Calculated properties

compound & symmetry & method & calculated energy gap [eV] \\
\hline
Cu$_{2}$Cd Laves phase & P6$_{3}$/mmc & r2SCAN & 0.00 \\